Simulation summary

With r²SCAN, we obtain for Pd₂Sn (P-62m) (remark: doubtful) a density of states within about 0.2 eV of the Fermi level of 0.276 states/eV per atom.

Calculations on a (001)-oriented Ba₂AuSe surface (Pmmn) (t_film = 9.4 Å) with SOGGA yield a density of states within about 0.2 eV of the Fermi level of 1.079 states/eV per atom.

Calculations on a (110)-oriented Co₂PtPd surface (P4/mmm) (t_film = 7.5 Å) with HSE (remark: doubtful: the cells may be in different spin or electronic states, so their differences needn't come from the stated change) yield a density of states within about 0.2 eV of the Fermi level of 0.283 states/eV per atom, a spin polarisation near the Fermi level of -37.14 % and a largest spin moment on one atom of 2.608 μB.

With DFT-LDA, we obtain for a (100)-oriented In₄SbTe₃ surface (I4/mmm) (t_film = 6.1 Å) a density of states within about 0.2 eV of the Fermi level of 0.294 states/eV per atom.

With r²SCAN, we obtain for a (0001) surface slab of Ti₆Bi₂N (thickness: approx. 14 Å, indexing: ordered cell, substitution: Sb for outermost Bi) (remark: doubtful: the cells may be in different spin or electronic states, so their differences needn't come from the stated change) a density of states within about 0.2 eV of the Fermi level of 0.872 states/eV per atom.

Calculations on a (010)-oriented Y₆Rh₅Pd surface (Cmmm) (t_film = 7.2 Å) with HISS (remark: doubtful) yield a density of states within about 0.2 eV of the Fermi level of 0.454 states/eV per atom.

With r²SCAN, we obtain for a (010)-oriented Sr₂Ag₂In surface (C2/c) (t_film = 9.1 Å) a density of states within about 0.2 eV of the Fermi level of 0.600 states/eV per atom.

With HSE, we obtain for a (110)-oriented HfZr₂Zn₃ surface (P4/mmm) (t_film = 4.6 Å) (remark: doubtful: the cell's symmetry or starting geometry may have kept it from a lower structure) a density of states within about 0.2 eV of the Fermi level of 0.908 states/eV per atom.

Calculations on an ultrathin sheet of TaW₄S₈Se₂ (Cm) (2 monolayers) with r2SCAN+D3(BJ)-ATM yield a density of states within about 0.2 eV of the Fermi level of 0.231 states/eV per atom.

Calculations on Nb5Mn4Ru (P4/mmm) with r²SCAN yield a density of states within about 0.2 eV of the Fermi level of 0.409 states/eV per atom, a shear modulus (Hill average) of 98.28 GPa, a Young's modulus (Hill average) of 258.8 GPa, an elastic constant C11 of 431.4 GPa, an elastic constant C12 of 135.9 GPa and an elastic constant C13 of 138.1 GPa.

Calculations on an ultrathin sheet of ZrReS₄ (C2/m) (3 monolayers) with BEEF-vdW yield a density of states within about 0.2 eV of the Fermi level of 0.397 states/eV per atom.

With GGA-PBEsol, we obtain for SmAuBi2 (P4/nmm) a density of states within about 0.2 eV of the Fermi level of 2.471 states/eV per atom, a spin polarisation near the Fermi level of 77.65 % and a largest spin moment on one atom of 5.425 μB.

With rev-vdW-DF2, we obtain for a (10-10)-oriented Ru₃CuAl₂ surface (P-3m1) (t_film = 3.6 Å) a density of states within about 0.2 eV of the Fermi level of 1.339 states/eV per atom.

In experiments on Mn3Ir (L12 (AuCu3 type), Pm-3m), the ordered moment is 2.6 μB (for Mn). With DFT-LDA, we obtain for Mn3Ir (Pm-3m) a density of states within about 0.2 eV of the Fermi level of 1.478 states/eV per atom and a largest spin moment on one atom of 0.000 μB.

Calculations on the (110) surface of Y2NiZn (Fm-3m) (12.1 Å film) with MS1 yield a density of states within about 0.2 eV of the Fermi level of 0.655 states/eV per atom.

With GGA-PBEsol, we obtain for the (010) surface of Co6Ga5Al (Cmmm) (6.0 Å film) a density of states within about 0.2 eV of the Fermi level of 0.993 states/eV per atom.